[HSE06 ΔSCF on r2SCAN+rVV10 geometries] clean (100) surface of MgO, surface Mg atom (bonded to 5 O, and to Cl of the adsorbate; 0.1 Å above the adsorbate-free surface's top heavy atom; one of 4 alike) beside intact adsorbed ZrCl4, adsorbate coverage of 0.71 per nm² (remark: its lab check passed, but had no case like this; a bond of the surface opens): Mg 2p3/2 BE shift from the substrate signal = 0.94 eV